crystal & symmetry & method & formation enthalpy [eV atom⁻¹] \\
\hline
Nb$_{5}$Sb$_{2}$Te$_{2}$ & C2/m & r2SCAN meta-GGA & -0.42 \\